When Sn3SeS2 (P213) is calculated with r²SCAN, the electronic dielectric constant is 10.16, the lowest zone-centre optical mode frequency is 42 cm⁻¹ and the highest Γ-point phonon frequency including LO–TO splitting is 285 cm⁻¹.